Calculated properties

Crystal & Space group & System & Method & Work function [eV] \\
\hline
NiScP(100) & Pnma, No. 62 & 6.3 Å film & PBEsol & 4.51 \\
ScZnIn2 & Cmcm & (001) surface, 5.0 Å film & r2SCAN & 3.87 \\